First-principles data

When Cd on the Ga site neighboring Fe on the Ga site in hexagonal gallium(III) nitride (charge -1, spin 5/2, about Cs symmetry, nucleus: Ga with 4 N at 1.94 to 1.95 Å, 3.17 Å from the atom with the most spin, mean of 2 alike, the higher in isotropic coupling's size of 2 such) is calculated with PBEsol on HSE06 geometries (remark: the isotropic part lacks core polarization), the isotropic hyperfine parameter a(⁶⁹Ga) is 10.2 MHz and the anisotropic part (A∥ − a_iso)/2 of the ⁶⁹Ga hyperfine interaction is 1.07 MHz. We ran r2SCAN on HSE06 geometries on Sn on Ga's site next to Zn on Ga's site in beta-Ga2O3 [C2/m] (charge +1, spin 1/2, on the Ga site with 4 O at a mean 1.84 Å and the Ga site with 6 O at a mean 2.00 Å, about Cs symmetry, nucleus: Ga with 6 O at 1.88 to 2.10 Å, 4.36 Å from the atom with the most spin, mean of 2 alike) (remark: the isotropic part lacks core polarization; in a test radical the isotropic part was over 25% off the all-electron value) and found that its isotropic hyperfine parameter a(⁶⁹Ga) is -7.29 MHz and its anisotropic part (A∥ − a_iso)/2 of the ⁶⁹Ga hyperfine interaction is 0.61 MHz.